Simulation summary

## elemental silicon, substitutional Pd dopant, total magnetic moment 1 μB for q = +1 and 0 μB for q = 0
HSE06 results
remark: the spin is unsure; such values missed their lab check
emission width at 0 K (hole capture at charge 0): 0.11 eV

## baddeleyite-type hafnium dioxide, Zr–H complex (Zr_Hf–H_i), overall spin moment 1 μB when the defect charge is 0, 0 μB when it is -1, metastable arrangement when it is -1
HSE06 results
remark: one charge is never the lowest (negative U); a lower electronic state was found; the host also self-traps holes; such values missed their lab check
emission width at 0 K (hole capture at charge -1): 0.48 eV

## beta-trisilicon tetranitride, interstitial C atom, total magnetic moment 0 μB for q = +2 and 1 μB for q = +1
HISS results
remark: such values missed their lab check
emission width at 0 K (electron capture at charge +2): 0.40 eV

## 4H-carborundum, Os dopant on a Si site, quasi-cubic (k) Si site, total magnetic moment 1 μB for q = +1 and 0 μB for q = 0, metastable configuration for q = 0
HISS results
remark: such values missed their lab check
emission width at 0 K (electron capture at charge +1): 0.36 eV
emission width at 0 K (hole capture at charge 0): 0.36 eV

## gallium(III) nitride, N monovacancy, total magnetic moment 0 μB for q = +3 and 1 μB for q = +2
DD-r2SCAN results
remark: one charge is never the lowest (negative U); such values missed their lab check
emission width at 0 K (electron capture at charge +3): 0.41 eV